Simulation summary

| crystal | symmetry | case | theory | median mean free path of heat-carrying phonons [nm] | median vg (heat carriers) [km s⁻¹] | median heat-carrier lifetime [ps] |
|---|---|---|---|---|---|---|
| SrGd2O4 | Pnma | at 300 K | DFT-r2SCAN | 18 | 2.5 | 6.3 |